First-principles data

- Y2O3 in non-crystalline form, reaction Y-O + NH3 → Y-NH2 + H-O of one molecule with one Y-O bond, single 2.19 Å bond picked for low TS energy, attacked Y 6-fold coordinated by O, leaving O 3-fold coordinated by Y with its other bonds at 113° and 124° to this one: r2SCAN+rVV10 (remark: barely checked against measurements; a learned potential made the glass; other bonds change too; probably about 0.2 eV too low, to judge by coupled cluster on molecules; the search is unsure in glasses with a metal; the attacked bond doesn't fully break; includes a lasting rearrangement of the glass) energy of the activated complex relative to the free gas and the bare glass -0.13 eV
- SiHMe3 adsorbed on θ-TaN(0001), with a full layer of NH in the places of the next N, undissociated, 1.12 molecules/nm²: rev-vdW-DF2 (remark: not checked against measurements; an idealized termination) adsorption energy (negative if bound) -0.39 eV
- NbN(100), initially unterminated, after 5.2 N/nm² were exchanged for 3 Cl each, 0.78 nm² surface cell: r2SCAN+rVV10 (remark: a rebuilt layer, which a real surface needn't reach; the slab may be too thin) initial mean Bader charge of surface Nb later bonded to 1 added Cl 1.69 e, mean Bader charge of surface Nb bonded to 1 added Cl, after modification 1.72 e, d_bb(Nb–N), mean over intact back bonds, before modification, surface Nb bonded to 1 added Cl 2.211 angstrom, avg. Nb-N back bond length, modified surface, intact bonds, surface Nb with 1 added Cl 2.201 angstrom
- amorphous indium gallium zinc oxide with an atomic ratio of In:Ga:Zn = 5:1:3, In atom (neighbours O at 2.06, 2.13, 2.16 and 2.20 Å; H at 1.85 Å; nearest metal Zn at 3.10 Å; 1.85 Å from the defect) at an O vacancy holding one H (charge -1; as H on metal; the missing O was bonded to 4 In; nearest metals In at 1.8 Å, In at 1.9 Å, In at 2.1 Å, In at 2.8 Å and Ga at 3.7 Å): HSE06 on r2SCAN geometries (remark: such values missed their lab check, which had only other elements; a learned potential made the glass; it may ionize in a larger cell; metals trap two of the electrons, and in HSE06 such forms are almost never as stable as charge +1) ¹¹⁵In nuclear quadrupole coupling constant (C_Q) 150 MHz, quadrupolar asymmetry parameter η_Q 0.51
- adsorbed Si3H8 on the silicon-terminated (111) surface of CoSi2 already bearing 3.6 CO per square nanometer, surface cell area 1.12 nm²: rev-vdW-DF2 q_Bader(ads) 0.01 e, change in work function due to adsorption -0.23 eV, harmonic ν_max of the adsorbate 2168 1/cm
- amorphous indium gallium zinc oxide with an atomic ratio of In:Ga:Zn = 2:1:1, O atom (bonded to 2 In, 1 Ga and 1 Zn; 2.83 Å from the defect) at an O vacancy (charge 0; the missing O was bonded to 1 In, 2 Ga and 1 Zn; nearest metals Ga at 1.6 Å, Ga at 1.6 Å, In at 2.2 Å, Zn at 2.4 Å and In at 3.7 Å): HSE06 on r2SCAN geometries (remark: such values missed their lab check; a learned potential made the glass) electric quadrupole coupling constant C_Q of the O-17 nucleus 2.20 MHz
- Si(001)-2×1, clean, simulated with four surface dimers per cell, neutral N atom on Si's site, 1.18 nm² surface cell: r2SCAN+rVV10 mean N–host bond length at a layer-9 site 1.84 angstrom
- isolated nickel adatom on the (110) surface of molybdenum subjected to 1.5% tensile biaxial strain: r2SCAN+rVV10 closest Mo separation at the diffusion saddle point (lowest-barrier hop) 2.33 angstrom, adatom z coordinate at the saddle point of the easiest hop, with the clean surface's topmost atom at z = 0 1.79 angstrom, q_Bader(TS), lowest-barrier hop -0.38 e, adatom local spin magnetic moment, magnitude, by Hirshfeld analysis at the saddle of the minimum-barrier hop 0.00 μB